Computed values

When the initial uptake of MoCl5 after the inhibitor 1,3-dimethylimidazol-2-ylidene (100 Pa; a layer with a one-molecule gap in each cell wherever it stays) on bare Mo(110) versus amorphous Si₃N₄ with 4.3 NH₂ and 4.3 NH per nm² (p_precursor = 10 Pa) is calculated with transition-state theory on rev-vdW-DF2//r2SCAN+rVV10 (no better than guessing on published processes) (remark: this method missed its lab check on sticking probabilities; first steps on ideal surfaces, not a film's selectivity; one patch of a glass that a learned potential made; the limits are for a further step that takes 1 s or no time; the slab has a lower form; this approach missed its lab check on selectivity; uptake on Mo(110) may be too high; uptake on Si3N4 may be too high), the lower bound on the base-10 logarithm of the uptake rate on Mo(110) relative to Si₃N₄ at 550 °C is 0.4 and the upper bound of log_10(r_Mo(110)/r_Si₃N₄), r = uptake rate, at 550 °C is 1.4.